Calculated properties

Mg₆Sr₂Ge₃ (space group P-62m) by r2SCAN → permittivity at 633 nm (ε1) 9.0, permittivity at 633 nm (ε2) 16
La2YScBi4 (space group P2/m) by r2SCAN+rVV10 → permittivity at 633 nm (ε1) 9.5, permittivity at 633 nm (ε2) 14
LaCoAl11 (space group C2/m) by r2SCAN → permittivity at 633 nm (ε1) -19, permittivity at 633 nm (ε2) 31
Y2GaAs (space group Cmcm) by r2SCAN → permittivity at 633 nm (ε1) 7.4, permittivity at 633 nm (ε2) 13
RhMo₂Ti₈ (space group C2/m) by r2SCAN → permittivity at 633 nm (ε1) -1.8, permittivity at 633 nm (ε2) 25
In7Ga2 (space group P-31m) by r2SCAN → permittivity at 633 nm (ε1) -26, permittivity at 633 nm (ε2) 35
BaY2Ag3 (space group P4/mmm) by r2SCAN → permittivity at 633 nm (ε1) -0.85, permittivity at 633 nm (ε2) 4.7
PtCo₄Sc₅ (space group P4/mmm) by r2SCAN → permittivity at 633 nm (ε1) 5.5, permittivity at 633 nm (ε2) 16